With DFT-r2SCAN, we obtain for an α-In2Se3-type monolayer of In2SSe2 (Se-In-S-In-Se from the bottom) (in a form with sixfold metals and the middle anion centred (AbCaB), on its own relaxed lattice) (remark: not checked against measurements) an energy relative to the polar form of 182.10 meV per 5-atom cell.
With DFT-PBEsol, we obtain for an α-In2Se3-type monolayer of In2S3 (in a form with sixfold metals and the middle anion off-centre, on the polar form's lattice) (remark: not checked against measurements) an energy relative to the polar form of -27.46 meV per 5-atom cell.